compound & space group & case & method & remark & result \\
\hline
CsCl-type TiCu & - & fixed TiRu cell & WC & - & density of states within about 0.2 eV of the Fermi level 0.841 states/eV per atom; mean Fermi velocity 2.936 10⁵ m/s; spin polarisation near the Fermi level 2.32 %; largest spin moment on one atom 0.590 μB \\
LaAuSi & I-4m2 & - & r2SCAN+D4 & - & density of states within about 0.2 eV of the Fermi level 0.575 states/eV per atom \\
Ta8Hg & I4/mmm & - & HSE12s & - & density of states within about 0.2 eV of the Fermi level 0.634 states/eV per atom \\
rhombohedral Hf$_{3}$S & R$\bar{3}$c, No. 167 & fixed Ti$_{3}$S cell & HSE06 & - & density of states within about 0.2 eV of the Fermi level 0.310 states/eV per atom \\
LaAgSn & P63mc & - & PBEsol & - & density of states within about 0.2 eV of the Fermi level 0.187 states/eV per atom \\
orthorhombic V$_{2}$Ni$_{2}$PtPd & Pmm2, No. 25 & (100) in-plane biaxial strain of -1.5% & HSE06 & - & density of states within about 0.2 eV of the Fermi level 0.567 states/eV per atom; energy relative to the unstrained cell 5.832 meV/atom; mean in-plane stress, positive in tension -4.432 GPa \\
Sc3RhAl3Si2 & P-62m & - & r2SCAN & - & density of states within about 0.2 eV of the Fermi level 0.323 states/eV per atom \\
hexagonal TiNiGa & P$\bar{6}$2m, No. 189 & - & HSE03 & - & density of states within about 0.2 eV of the Fermi level 0.407 states/eV per atom \\
hexagonal HfWSe$_{2}$Te$_{2}$ & P$\bar{6}$m2, No. 187 & fixed VWSe$_{2}$Te$_{2}$ cell & rVV10 & - & density of states within about 0.2 eV of the Fermi level 0.692 states/eV per atom \\
tetragonal Hf$_{3}$TiCN$_{3}$ & P4mm, No. 99 & - & HSE06 & - & density of states within about 0.2 eV of the Fermi level 0.264 states/eV per atom \\
orthorhombic NbCo$_{2}$ & Immm, No. 71 & - & r2SCAN+SOC & - & density of states within about 0.2 eV of the Fermi level 1.028 states/eV per atom; largest spin moment on one atom 1.385 μB; largest orbital moment on one atom, in size 0.073 μB \\
Ti6Ga2C & P-62m & - & HSE12s & - & density of states within about 0.2 eV of the Fermi level 0.432 states/eV per atom \\
rhombohedral Sr$_{2}$Ir$_{3}$Ge & R$\bar{3}$m, No. 166 & - & optB88-vdW & - & density of states within about 0.2 eV of the Fermi level 0.697 states/eV per atom \\
SrAl5 & F-43m & - & WC & doubtful & density of states within about 0.2 eV of the Fermi level 0.584 states/eV per atom \\
orthorhombic Sr$_{2}$NiO$_{3}$ & Immm, No. 71 & - & optPBE-vdW & - & density of states within about 0.2 eV of the Fermi level 0.306 states/eV per atom; spin polarisation near the Fermi level -23.59 %; largest spin moment on one atom 0.138 μB \\
tetragonal Mg$_{2}$ScPd$_{3}$ & P4/mmm, No. 123 & [110] axis strained uniaxially by -1.5% & LDA & - & density of states within about 0.2 eV of the Fermi level 0.455 states/eV per atom \\
WNi4 & I4/m & - & r2SCAN+SOC & - & density of states within about 0.2 eV of the Fermi level 0.863 states/eV per atom \\
orthorhombic PbGe$_{3}$Si & Imm2, No. 44 & uniaxially strained by +3% along [010], zero transverse strain & PBEsol & - & density of states within about 0.2 eV of the Fermi level 0.123 states/eV per atom; energy relative to the unstrained cell 6.456 meV/atom; uniaxial stress, positive in tension 2.605 GPa \\
rhombohedral NaZr$_{2}$BiTe$_{2}$ & R$\bar{3}$m, No. 166 & at a pressure of 3 GPa & LDA & - & density of states within about 0.2 eV of the Fermi level 0.419 states/eV per atom \\
IrPtCuAl & Pmmm & - & SCAN & - & density of states within about 0.2 eV of the Fermi level 0.442 states/eV per atom; mean Fermi velocity 4.030 10⁵ m/s \\
cubic ErAu$_{5}$ & F$\bar{4}$3m, No. 216 & - & PBEsol & - & density of states within about 0.2 eV of the Fermi level 1.558 states/eV per atom; spin polarisation near the Fermi level -71.01 %; largest spin moment on one atom 2.475 μB \\
orthorhombic IrAl$_{5}$ & Pmmm, No. 47 & - & rev-vdW-DF2 & - & density of states within about 0.2 eV of the Fermi level 0.365 states/eV per atom \\
orthorhombic HfPSe & Immm, No. 71 & - & r2SCAN+SOC & - & density of states within about 0.2 eV of the Fermi level 0.154 states/eV per atom \\
Ti2Ru3Al & P4/mmm & - & HSE06 & - & density of states within about 0.2 eV of the Fermi level 0.362 states/eV per atom \\
monoclinic Ag$_{2}$Fe$_{2}$TeS$_{3}$ & C2, No. 5 & - & r2SCAN & not the ground state; doubtful & density of states within about 0.2 eV of the Fermi level 0.705 states/eV per atom \\
rhombohedral SrRuPb$_{2}$O$_{6}$ & R$\bar{3}$, No. 148 & - & HSE06 & - & density of states within about 0.2 eV of the Fermi level 0.181 states/eV per atom; spin polarisation near the Fermi level 99.97 %; largest spin moment on one atom 1.563 μB \\
cubic TaRu$_{2}$Ge & Fm$\bar{3}$m, No. 225 & - & PBEsol & - & density of states within about 0.2 eV of the Fermi level 1.345 states/eV per atom; mean Fermi velocity 2.019 10⁵ m/s; Drude plasma energy (mean over directions) 3.842 eV; resistivity times mean free path, ρλ (mean over directions) 9.988 10⁻¹⁶ Ω m² \\
Sc2As & P-62m & - & r2SCAN & doubtful: the average over energy may be far from the value at the Fermi level itself, and can even change the other way & density of states within about 0.2 eV of the Fermi level 1.062 states/eV per atom \\
trigonal Cr$_{2}$MoVN$_{4}$ & P3m1, No. 156 & (0001) in-plane biaxial strain of +1.6% & r2SCAN+rVV10 & - & density of states within about 0.2 eV of the Fermi level 0.528 states/eV per atom; energy relative to the unstrained cell 9.705 meV/atom; mean in-plane stress, positive in tension 10.99 GPa \\
monoclinic TaW$_{2}$MoP$_{4}$ & C2, No. 5 & - & MS-B86bl & - & density of states within about 0.2 eV of the Fermi level 0.483 states/eV per atom \\
cubic PtGe$_{2}$ & Fm$\bar{3}$m, No. 225 & fixed PtSn$_{2}$ cell & SCAN & - & density of states within about 0.2 eV of the Fermi level 0.469 states/eV per atom; mean Fermi velocity 7.531 10⁵ m/s \\
beta-TiCu$_{3}$ & - & [010] axis strained uniaxially by -1% & r2SCAN & - & density of states within about 0.2 eV of the Fermi level 0.621 states/eV per atom; energy relative to the unstrained cell 0.527 meV/atom; uniaxial stress, positive in tension -1.398 GPa \\